DFT results

Compound & Space group & Case & Method & Remark & Result \\
\hline
PbTi3 & Pm-3m & - & r²SCAN & - & extinction coefficient at 193 nm 2.625 \\
Bi2Yb4O & I4/mmm & - & vdW-DF2 & - & extinction coefficient at 193 nm 1.701 \\
cubic perovskite NbKO3 & - & -1% uniaxial strain along [001] & HSE06 & doubtful: two programs disagree under PBEsol & extinction coefficient at 193 nm 1.226 \\
AlRbS2 & P42/m & - & PBEsol & - & extinction coefficient at 193 nm 1.228 \\
CaMgGe & P-62m & - & SOGGA11 & - & extinction coefficient at 193 nm 1.718 \\
ZnMg3STe3 & R3m & - & PBEsol & - & extinction coefficient at 193 nm 2.446 \\
AuP3O8 & C2/m & - & PBEsol & doubtful: two programs disagree under PBEsol & extinction coefficient at 193 nm 0.389 \\
CuSiBiS & R3m & - & PBEsol & - & extinction coefficient at 193 nm 2.231 \\
SrSbO3 & C2/m & - & PBEsol & - & extinction coefficient at 193 nm 1.158 \\
Li9NSe3 & Pm-3m & - & HLE16 & - & extinction coefficient at 193 nm 1.702; long-wavelength refractive index (mean over directions) 2.009; birefringence (extraordinary less ordinary index) 0.000 \\
SrPO3 & I4/mmm & - & PBEsol & - & extinction coefficient at 193 nm 0.304 \\
Ga5N3As2 & I4/mmm & - & r²SCAN & doubtful & extinction coefficient at 193 nm 2.282 \\
Pb2CdMgO4 & Pmm2 & - & rev-vdW-DF2 & - & extinction coefficient at 193 nm 1.625 \\
IrBO3 & R-3c & - & HSE06 & doubtful: two programs disagree under PBEsol & extinction coefficient at 193 nm 0.308 \\
YSeCl & Pmmn & - & rev-vdW-DF2 & - & extinction coefficient at 193 nm 1.513 \\
B6NP5 & Pmm2 & - & PBEsol & - & extinction coefficient at 193 nm 3.508 \\
wolframite TaInO4 & P2/c & - & PBEsol & doubtful: two programs disagree under PBEsol & extinction coefficient at 193 nm 1.560 \\
Lu2S3 & Fddd & - & PBEsol & doubtful & extinction coefficient at 193 nm 1.651 \\
CaWO4 & I41/a & - & r²SCAN & doubtful: two programs disagree under PBEsol & extinction coefficient at 193 nm 0.787 \\
Tl2PtF6 & P-3m1 & +3% uniaxial strain along [1-100] & PBEsol & doubtful: two programs disagree under PBEsol & extinction coefficient at 193 nm 1.112 \\
ZnPb4SeTe4 & I4/mmm & - & PBEsol & - & extinction coefficient at 193 nm 1.611 \\
InCsSe & P4/nmm & - & PBEsol & - & extinction coefficient at 193 nm 1.165 \\
WInN3 & Pmc21 & - & PBEsol & - & extinction coefficient at 193 nm 1.879 \\
Li2TlAsS4 & I-42m & - & LDA & - & extinction coefficient at 193 nm 2.057 \\
filled beta-cristobalite-type TaCsN2 & - & - & LDA & - & extinction coefficient at 193 nm 0.935 \\
ScB3N4 & P-43m & P-42m order & HSE06 & doubtful: a label or description may not fit the structure that was computed & extinction coefficient at 193 nm 0.598 \\
Cs2MoF6 & P-3m1 & - & r²SCAN & doubtful: two programs disagree under PBEsol & extinction coefficient at 193 nm 0.193 \\
Pb2Cs4Cl4IBr3 & Amm2 & - & PBEsol & doubtful & extinction coefficient at 193 nm 0.886 \\
scheelite-type VLuO4 & - & - & r²SCAN & doubtful: two programs disagree under PBEsol & extinction coefficient at 193 nm 1.270 \\
Rb2Al2As2O & C2/m & - & PBEsol & - & extinction coefficient at 193 nm 2.034 \\
Mg2ZnGeO4 & C2/m & - & PBEsol & - & extinction coefficient at 193 nm 1.236 \\
PbIrBa & P4/nmm & at 8 GPa & r²SCAN & doubtful: two programs disagree under PBEsol & extinction coefficient at 193 nm 1.851 \\